Simulation summary

| crystal | symmetry | case | functional | result |
|---|---|---|---|---|
| AgCuZnSiTe4 | I-4 | - | r2SCAN with spin-orbit coupling | band gap with spin-orbit coupling in r2SCAN 0.31 eV |
| PrMn2Ge2 | I4/mmm | - | DFT-r2SCAN | volume 19 Å³ per atom |
| EuTiAs2 | R-3m | - | DFT-r2SCAN | volume 22 Å³ per atom |
| Cd8Se7S | F-43m | - | derived from HSE06, and from the study of doping limits (r2SCAN, against HSE06's band edges) | span between the two doping limits 2.67 eV |
| LiGdP4O12 | C2/c | - | DFT-r2SCAN | shear modulus 37 GPa; Young's modulus 92 GPa |
| Li2HgSnSe4 | I-42m | - | r2SCAN+rVV10 | net moment 0.0 μB per atom |
| Bi3SiS6 | P-1 | (01-2)-oriented surface | r2SCAN+rVV10 | semilocal ionisation energy 5.39 eV; semilocal electron affinity 4.26 eV |
| Ru2Sn3 | I-42m | - | DFT-r2SCAN | density 7.96 g/cm³; energy above competing phases 181 meV/atom; cohesive energy 4.44 eV/atom; states at Fermi level 0.85 per eV per atom |
| Ni5O6 | C2/m | - | r2SCAN+U | energy of formation -1.1 eV per atom |
| Ba2Si | Pnma | (100) surface | r2SCAN+rVV10 | surface energy 0.6 J/m² |
| Cu2HgSnTe2Se2 | C2 | - | HSEsol | energy of formation -0.3 eV per atom |
| Co2AsTe2 | P63/mmc | - | DFT-r2SCAN | energy of formation -0.1 eV per atom |